formula  space group  system  functional  remark  result
polar o-HfO2 with 6.25% of the cations replaced by La and 1.56% of the O sites left vacant as compensation  -  in-plane lattice fixed to the polar phase's (001) plane at +3% biaxial strain, most stable orientation of this phase, one Hf30La2O63 special quasirandom structure  LDA  not checked against measurements  pseudocubic short-axis length 4.909 Å; intermediate axis length of the pseudocubic unit cell 5.153 Å; largest pseudocubic lattice parameter 5.368 Å
a Si dangling bond (backed by two Si and one Ge) near the interface of HfO2/SiO2 on Si0.75Ge0.25(001) strained to Si  -  0.4 Å into the Si0.75Ge0.25 from interface 1, the upper (001) face of Si0.75Ge0.25 against SiO2, total charge -1, reaction: Si-H → H in one of that atom's back bonds  HISS  one path at one site in one model; the bonds that change differ from those named; the same calculation in HSE06 missed its lab check  energy of the transition state relative to the neutral passivated site alone and an electron at the conduction edge of Si0.75Ge0.25 2.22 eV; energy of the final state relative to the neutral passivated site alone and an electron at the conduction edge of Si0.75Ge0.25 1.85 eV
a-HfO2-coated MoS2 monolayer  -  Hf atom (bonded to 5 O at 1.94 to 2.55 Å and 1 S at 2.92 Å; 2.0 Å from the defect's centre; 1.4 Å into the amorphous HfO2 from the interface) at an O dangling bond (backed by two Hf) (charge -1; 1.2 Å into the amorphous HfO2 from the interface) in a stack  r2SCAN ΔSCF on HSE06+D3(BJ) geometries  atoms' shifts narrowly missed their lab check; one small model of the interface; the frozen core made Hf's shifts 21% too large in test molecules  change in the same atom's Hf 4f binding energy on introducing the defect -0.68 eV
In2O3 (amorphous)  -  In atom (bonded to 5 O at 2.10 to 2.22 Å), defect-free quenched configuration #6  r²SCAN  such values missed their lab check, which had only other elements; a learned potential made the glass  quadrupole coupling constant C_Q of ¹¹⁵In 286 MHz; asymmetry parameter η of the electric field gradient tensor 0.26
reaction Ru(dmbd)(CO)3(g) + AlH(CH3)2(g) → RuAl(s) + 25/14 CHCCCH(g) + 3 CO(g) + 5 H2(g) + 6/7 CH4(g)  -  dmbd: 2,3-dimethylbutadiene  optB88-vdW//rev-vdW-DF2  this method missed its lab check, putting depositions too far uphill  electronic contribution to the reaction energy 9.68 eV; ΔG at 200 °C with each gas at 1 bar 3.05 eV; ΔG at 300 °C with each gas at 1 bar 1.91 eV; ΔG at 400 °C with each gas at 1 bar 0.77 eV
4H-SiC  P63mc, no. 186  Cl_{C}–Sc_{Si} center, lowest-energy configuration for each charge state  HSE06  not checked against measurements  donor level (+/0) above Ev 2.64 eV; rate of change with pressure of ET − EV for the (+1/0) level 8 meV/GPa; d[EC − ε(+1/0)]/dP -5 meV/GPa
amorphous SiO2 with 2.1 OSiMe3 and 2.1 OH per nm²  -  one impact of a neutral 25 eV Ar atom, incident along the normal, aimed at a point 0.1 Å from the highest Si atom, on a line that passes 1.55 Å from H 1.8 Å above the top and 1.67 Å from H 1.9 Å above the top, slab at 0 K  r2SCAN molecular dynamics  not checked against measurements; one trajectory, not a mean; a learned potential made the glass  θ_out of reflected Ar w.r.t. the surface normal 28 °; angle through which the reflected Ar projectile is deflected from its original direction 152 °; exit angle of the CH3 ejected from the front (from the normal) 12 degrees
amorphous In-Ga-Zn oxide (In:Ga:Zn = 3:2:1)  -  In atom (bonded to 6 O; 3.40 Å from the defect) at an O vacancy with one H 3.5 Å away (charge -1; as H on metal; the missing O was bonded to 1 Ga and 3 Zn; the metals nearest to the vacant site are Zn at 1.5 Å, Ga at 1.7 Å, Zn at 2.0 Å, In at 3.3 Å and Ga at 3.5 Å)  r²SCAN  such values missed their lab check, which had only other elements; a learned potential made the glass; metals trap two of the electrons, and in HSE06 such forms are almost never as stable as charge +1  quadrupole coupling constant C_Q of ¹¹⁵In 240 MHz; asymmetry parameter η of the electric field gradient tensor 0.36
dissociation of adsorbed N2H4 into adsorbed NH2NH and H on the Ir(211) surface precovered with 1.6 MeCp ligands per nm²  -  lateral cell area: 1.82 nm²  harmonic transition-state theory on r2SCAN+rVV10//rev-vdW-DF2  the same calculation in rev-vdW-DF2 missed its lab check on clean surfaces' barriers  base-10 logarithm of the forward reaction rate constant in s⁻¹ at 200 °C 8.6; base-10 logarithm of the forward reaction rate constant in s⁻¹ at 300 °C 9.4; base-10 logarithm of the forward reaction rate constant in s⁻¹ at 400 °C 9.9; log10 of the reverse reaction rate per site in s⁻¹ at unit coverages and 300 °C 1.3
N diffusion along the Σ5 (310)[001] symmetric tilt grain boundary in bcc W  -  -  PBEsol  the same calculation in r2SCAN missed its lab check  segregation energy relative to the most stable site in bulk W (negative = favourable) -2.38 eV
reaction RhCl(CO)2* + Si* → Rh(CO)2* + SiCl* on Si-terminated MnP-type RhSi(011) (axes b < a < c) precovered with 12.6 Si per nm²  -  lateral cell area: 1.58 nm²  harmonic transition-state theory on RPBE//rev-vdW-DF2  the surface itself rearranges; an adsorbed state may be short-lived; it may split as it lands; the search may have missed a lower arrangement of the layer; may be too fast, as any rise to the separated fragments isn't counted  lg(kf/s⁻¹) at 200 °C, site-normalised, unit coverages 7.8; lg(kf/s⁻¹) at 300 °C, site-normalised, unit coverages 8.7; lg(kf/s⁻¹) at 400 °C, site-normalised, unit coverages 9.3
monoclinic HfO2  P21/c  Al on Hf's site next to Nb on Hf's site, charge +1, spin 1/2, about C1 symmetry, nucleus: O with 3 Hf at 2.03 to 2.16 Å, 2.76 Å from the atom with the most spin  HSE06  a lower, rearranged state exists  isotropic hyperfine parameter a for ¹⁷O -8.66 MHz; ¹⁷O dipolar hyperfine coupling T (A∥ = a_iso + 2T) -7.20 MHz; ¹⁷O NQCC 1.30 MHz; ηQ 0.70; spin density integrated over the atom's Voronoi cell 0.040 electrons; Ns↑ − Ns↓ in the atom's PAW sphere 0.001 electrons
product complex of the gas-phase protolysis MnCp2 + HCl → MnCpCl + CpH  -  sextet  ωB97X-D3(BJ)  -  separation of the hydrogen and carbon atoms between which the reaction forms a bond 1.11 Å; Mayer bond order of the H–C bond formed in the reaction 0.91
bare Pd(111) surface  -  surface Pd atom (bonded to H and 9 Pd; level with the adsorbate-free surface's top heavy atom; one of 5 alike) beside reacted SiH2Cl2 (split into Cl2Si (on Pd) and 2 × H (on Pd)), adsorbate coverage of 0.95 per nm²  r2SCAN+rVV10  other products may be lower  internuclear distance of the palladium-hydrogen bond 1.78 Å; length of the shortest palladium–palladium bond 2.70 Å; d_max(Pd–Pd) 2.80 Å
non-crystalline In-Zn oxide of metal composition In:Zn = 1:2  -  Zn atom (bonded to 4 O; 2.77 Å from the defect) at an O vacancy holding one H (charge -1; as H on metal; the missing O was bonded to 4 Zn; nearest metals Zn at 1.6 Å, Zn at 1.6 Å, Zn at 1.8 Å, Zn at 2.1 Å and Zn at 3.3 Å)  r²SCAN  such values missed their lab check; a learned potential made the glass; it may ionize in a larger cell; metals trap two of the electrons, and in HSE06 such forms are almost never as stable as charge +1  C_Q (e²qQ/h) of ⁶⁷Zn 15.6 MHz; asymmetry parameter η of the electric field gradient tensor 0.70
isolated Bi adatom at a close-packed step edge of Au(100)  -  -  transition-state theory on r2SCAN+rVV10  this method missed its lab check on barriers; the prefactor is assumed, and may be tenfold off  push-out rate per path for descending the step at 25 °C 0.013 s⁻¹; push-out rate per path for descending the step at 100 °C 8.9 s⁻¹; push-out rate per path for descending the step at 250 °C 15000 s⁻¹; push-out rate per path for descending the step at 400 °C 920000 s⁻¹
non-crystalline Ga-Zn oxide of metal composition Ga:Zn = 5:1  -  O atom (bonded to 1 Ga and 2 Zn; to 2 Ga and 2 Zn without the defect; 2.28 Å from the defect) at an O vacancy (charge 0; the missing O was bonded to 2 Ga and 1 Zn; nearest metals Ga at 1.2 Å, Ga at 1.6 Å, Zn at 2.5 Å, Ga at 3.1 Å and Ga at 3.3 Å)  r²SCAN  not checked against measurements; a learned potential made the glass; with the core hole its sign may differ  initial-state O 1s binding energy relative to the average for oxygen in the defect-free film -0.56 eV; initial-state oxygen 1s core-electron binding energy minus that of the same atom without the defect 0.03 eV
otherwise H-covered Si(001)-2×1  -  reaction GeCl3* + H* → GeCl2* + HCl(g) (elimination from an adsorbed fragment; the group's Cl leaves with the other site's H) at neighbouring atoms of two dimers in one row (Ge-GeCl3 and Ge-H), 2.36 nm² cell  HSE06-D3(BJ)//r2SCAN+rVV10  its k-points omit Γ, so the gap may be too wide  theoretical band gap of the thin slab before the reaction step (surface states included) 2.42 eV; E_HOMO − E_vac of the slab before the reaction step -5.95 eV; pre-reaction slab LUMO (vs. vacuum) -3.53 eV; theoretical HOMO–LUMO gap of the thin slab at the TS (including surface states) 1.02 eV
non-crystalline In-Ga oxide of metal composition In:Ga = 1:2  -  O atom (bonded to 2 In and 1 Ga; to 3 In and 1 Ga without the defect; 1.53 Å from the defect) at interstitial H (charge +1; as a hydroxyl; nearest metals Ga at 2.3 Å, In at 2.4 Å, In at 2.6 Å, Ga at 2.7 Å and In at 2.9 Å)  LAK on r2SCAN geometries  such values missed their lab check; a learned potential made the glass  ¹⁷O NMR quadrupolar coupling parameter C_Q 3.45 MHz
amorphous In-Ga-Zn-O (In:Ga:Zn = 3:1:1)  -  In atom (bonded to 5 O; to 6 O without the defect; 2.27 Å from the defect) at an O vacancy (charge +2; the missing O was bonded to 2 In and 1 Ga; nearest metals Ga at 2.1 Å, In at 2.2 Å, In at 2.3 Å, In at 3.1 Å and Zn at 3.4 Å)  HSE06 on r2SCAN geometries  such values missed their lab check, which had only other elements; a learned potential made the glass  quadrupole coupling constant C_Q of ¹¹⁵In -208 MHz
AlH(CH3)2 adsorbed on Al-terminated θ-CuAl2(001) precovered with 3.8 (Cp) per nm²  -  1.83 nm² cell  rev-vdW-DF2  this method missed its lab check on clean surfaces; the surface itself rearranges; an adsorbed state may be short-lived; the search may have missed a lower arrangement of the layer; the clean surface's cell may differ in width; it binds differently on the clean surface  adsorption energy difference from the bare surface (positive if weaker) 0.72 eV
wurtzite AlN  P63mc  Be on Al's site next to Zr on Al's site, charge +1, spin 1/2, about C1 symmetry, nucleus: Al with 4 N at 1.87 to 1.90 Å, 1.89 Å from the atom with the most spin, the lower in isotropic coupling's size of 2 such  PBEsol on HSE06 geometries  the isotropic part lacks core polarization  isotropic component of the aluminum-27 hyperfine interaction -21.2 MHz; ²⁷Al anisotropic hyperfine constant b (A∥ = a + 2b) 0.76 MHz
GaAl3P4  P-43m  H on P's site, an ordered alloy  HSE06  -  distance between H and its nearest neighbor Al in the +2 charge state 1.90 Å; displacement of H from the lattice site in charge state +2 0.85 Å; distance between H and its nearest neighbor Al in the 0 charge state 1.80 Å; displacement of H from the lattice site in charge state 0 1.28 Å; distance between H and its nearest neighbor Al in the -1 charge state 1.70 Å; displacement of H from the lattice site in charge state -1 1.27 Å
β-Ga2O3  -  Ca_{Ga}–Hf_{Ga} center, charge +1, spin 1/2, on the Ga site with 6 O at a mean 2.00 Å and the Ga site with 6 O at a mean 2.00 Å, about C1 symmetry, nucleus: O with 3 Ga at 1.86 to 1.95 Å, 2.75 Å from the atom with the most spin  PBEsol on HSE06 geometries  -  isotropic hyperfine parameter a for ¹⁷O -5.81 MHz; ¹⁷O dipolar hyperfine coupling T (A∥ = a_iso + 2T) -11.4 MHz; ¹⁷O NQCC 5.91 MHz; spin density integrated over the atom's Voronoi cell 0.071 electrons
Hf0.5Zr0.5O2:N in the monoclinic P21/c phase, N on 3.12% of the anion sublattice, compensating V_O on 1.56% of sites  -  in-plane lattice fixed to the polar phase's (111) plane at -2% biaxial strain, most stable orientation of this phase, one Hf16Zr16O61N2 special quasirandom structure  LDA  not checked against measurements; the monoclinic phase is strongly distorted  total energy difference with respect to the Pca2_1 ferroelectric film 13.2 meV per formula unit
one zinc atom on an unsupported 1T-phase PtS2 monolayer with one sulfur vacancy on the upper side  -  -  HSE06+rVV10 on r2SCAN+rVV10 geometries  the same calculation in r2SCAN+rVV10 missed its lab check  binding energy at the most stable site, relative to the free atom (positive = bound) 1.67 eV; transition-state energy for penetration relative to the free atom 0.45 eV
the aqueous cleavage of the Si-F bond of Si(SiH3)3-F (a cluster model of silicon after a halogen's etch) by HO2⁻ (keeping its O-O bond)  -  3 further explicit waters, etchant at 1 mol/L, associative path  ωB97M-V/SMD//B3LYP-D4  this method missed its lab check; another of the molecules may react from a side branch more easily  ΔG‡ at 25 °C (maximum rise in G from the reactants or any prior minimum) 35.5 kJ mol⁻¹; log10 of the pseudo-first-order Eyring rate constant per bond in s⁻¹ at 25 °C and 1 mol/L etchant 6.6
dissociation of adsorbed CH3CH2I into adsorbed CH3CHI and H on F-precovered Rh(111) (9.9 F atoms per nm²)  -  lateral cell area: 1.01 nm²  r2SCAN+rVV10//rev-vdW-DF2  the same calculation in rev-vdW-DF2 missed its lab check on clean surfaces' barriers; any barrier to entering the layer is left out; the slab's lower magnetic state isn't used  apparent activation energy relative to the gas-phase reactant -1.08 eV
Tl-substituted ZnO (P63mc, Zn-site dopant fraction 6.25%, dopant concentration 2.6×10²¹ cm⁻³)  -  neutral dopants on a regular lattice, r2SCAN cell of the dopant-free crystal, SOC off  HSE06 on r2SCAN geometries  not checked against measurements; its carriers are neither clearly free nor bound  valence-band shift ΔEv relative to the undoped crystal, aligned at the host cores 0.013 eV; valence-band-edge spectral weight after doping 88 %; Tl contribution to the valence band maximum 0.6 %
non-crystalline In-Ga oxide of metal composition In:Ga = 2:1  -  mean spectrum of 8 random O atoms, non-defective cell, melt-quench realization 1, spectrum broadened by 1 eV, photon energies calibrated using the experimental ZnO peak  r2SCAN with half a core hole  such values missed their lab check; a learned potential made the glass  oxygen K-edge XAS onset (0.25 Mb cross-section threshold) 531.96 eV; O K-edge XAS centroid (528–548 eV) 538.72 eV; O K-edge XANES peak energy (peak 1 of 2) 537.0 eV; hν at the 2nd of 2 O K-edge absorption maxima 545.2 eV
anatase TiO2 co-doped with 1 La and 1 V on Ti sites per 16 formula units  -  lowest in energy of the arrangements tried, cell shape and volume relaxed, space group P1, parent anatase cell axes with a ≤ b  LDA  not checked against measurements; includes local shifts around the defects  average polar shift of Ti in the a direction 0.002 Å; site-averaged Ti polar displacement δb 0.004 Å; site-averaged Ti polar displacement δc 0.054 Å
CH2OH adsorbed on Mo(321) precovered with 10.8 F per nm²  -  1.11 nm² cell  rev-vdW-DF2  -  minimum adsorbate–surface C–Mo distance 2.32 Å; minimum adsorbate–surface O–Mo distance 2.19 Å; length of the C–H bond in the adsorbed state 1.10 Å; length of the C–O bond in the adsorbed state 1.47 Å; length of the O–H bond in the adsorbed state 0.98 Å